Calculated properties

Formula  Symmetry  Theory  Result
LaPt2B  P6222  PBEsol + spin-orbit coupling  electron-phonon interaction constant λel-ph 0.34; Σλ_ν/λ for the three lowest phonon branches (ν = 1–3) 22 %; superconducting critical temperature Tc 0.00 K; Tc^aniso 0.00 K; phonon-enhanced Sommerfeld coefficient 3.9 mJ/(K² mol of formula units); DOS at EF summed over both spin channels 0.31 per eV per atom
Pt5HgP  P4/mmm  PBEsol + spin-orbit coupling  electron-phonon interaction constant λel-ph 0.28; Σλ_ν/λ for the three lowest phonon branches (ν = 1–3) 30 %; superconducting critical temperature Tc 0.00 K; Tc^aniso 0.00 K; phonon-enhanced Sommerfeld coefficient 9.6 mJ/(K² mol of formula units); DOS at EF summed over both spin channels 0.46 per eV per atom
MnP-type PdGe  #62  DFT-r2SCAN  electron-phonon interaction constant λel-ph 0.32; Σλ_ν/λ for the three lowest phonon branches (ν = 1–3) 28 %; superconducting critical temperature Tc 0.00 K; Tc^aniso 0.00 K; phonon-enhanced Sommerfeld coefficient 1.6 mJ/(K² mol of formula units); DOS at EF summed over both spin channels 0.26 per eV per atom
YCuIn  #189  DFT-r2SCAN  electron-phonon interaction constant λel-ph 0.24; Σλ_ν/λ for the three lowest phonon branches (ν = 1–3) 32 %; superconducting critical temperature Tc 0.00 K; Tc^aniso 0.00 K; phonon-enhanced Sommerfeld coefficient 3.3 mJ/(K² mol of formula units); DOS at EF summed over both spin channels 0.38 per eV per atom
VWMo2  Fm-3m  PBEsol + spin-orbit coupling  electron-phonon interaction constant λel-ph 0.24; Σλ_ν/λ for the three lowest phonon branches (ν = 1–3) 25 %; superconducting critical temperature Tc 0.00 K; Tc^aniso 0.00 K; phonon-enhanced Sommerfeld coefficient 5.7 mJ/(K² mol of formula units); DOS at EF summed over both spin channels 0.49 per eV per atom
Dy2Al3Si2  #12  DFT-r2SCAN  electron-phonon interaction constant λel-ph 0.28; Σλ_ν/λ for the three lowest phonon branches (ν = 1–3) 20 %; SC transition temperature with 4f magnetism ignored 0.00 K; Tc (anisotropic gap, no 4f moments) 0.00 K; phonon-enhanced Sommerfeld coefficient 5.6 mJ/(K² mol of formula units); DOS at EF summed over both spin channels 0.27 per eV per atom
YCo2B2  #139  DFT-r2SCAN  electron-phonon interaction constant λel-ph 0.23; Σλ_ν/λ for the three lowest phonon branches (ν = 1–3) 28 %; superconducting critical temperature Tc 0.00 K; Tc^aniso 0.00 K; phonon-enhanced Sommerfeld coefficient 4.2 mJ/(K² mol of formula units); DOS at EF summed over both spin channels 0.29 per eV per atom
Nd2RhSi3  P6/mmm  DFT-r2SCAN  electron-phonon interaction constant λel-ph 0.47; Σλ_ν/λ for the three lowest phonon branches (ν = 1–3) 15 %; SC transition temperature with 4f magnetism ignored 0.98 K; Tc (anisotropic gap, no 4f moments) 1.4 K; Tc (McMillan, no 4f moments) 1.1 K; Allen–Dynes Tc neglecting 4f magnetic moments 1.2 K